Crystal & Space group & Theory & Remark & Highest optical phonon frequency at Γ [cm-1] \\
\hline
Y$_2$IrSi$_2$ & P4/mbm & GGA-PBEsol & without LO-TO splitting & 407 \\
Ba2AuP & R-3m & GGA-PBEsol & without LO-TO splitting & 192 \\
Ni3CuSn3 & Cm & GGA-PBEsol & without LO-TO splitting & 275 \\
Ta$_4$Mo$_5$ & I4/mmm & GGA-PBEsol & without LO-TO splitting & 251 \\
Hf2PdGe2 & P4/mbm & GGA-PBEsol & without LO-TO splitting & 277 \\
MgLaNi$_2$Ga$_2$ & P$\bar{3}$m1 & PET-OMat-S (machine-learned potential) & without LO-TO splitting & 293 \\
SrSn$_2$Te$_3$ & Immm & GGA-PBEsol & without LO-TO splitting & 157 \\
V$_3$C$_2$ & Cmcm & GGA-PBEsol & without LO-TO splitting & 801 \\